Computed values

amorphous SiO2 with 4.1 F per nm², ligand transfer F* + Hhfac → hfac* + HF, which hands hfac to a top Si atom (originally bonded to 3 O and 1 F), 1.45 nm² cell by RPBE//r2SCAN+rVV10 (remark: r2SCAN+rVV10 missed its lab check on barriers; a lower path may exist; one patch of a glass that a learned potential made) => reaction barrier with respect to the adsorbed reactant 1.45 eV, transition state energy with respect to the separated reactants 1.78 eV, Ea,rev (from the adsorbed products) 0.35 eV, overall barrier including desorption (largest rise from any state to a later one) 1.78 eV
bare Si(001)-2×1 surface, reaction C2H4(g) → C2H4* (addition to dangling bonds; one C atom bonds to each site) at neighbouring atoms of two dimers in one row (bare Si and bare Si), 2.36 nm² slab cell by rev-vdW-DF2//r2SCAN+rVV10 (remark: r2SCAN+rVV10 missed its lab check on barriers; a state with two lone dangling bonds may have a lower, spin-polarized form) => activation energy with respect to the adsorbed reactant 0.14 eV, ETS relative to separated reactants -0.58 eV, reverse barrier 1.25 eV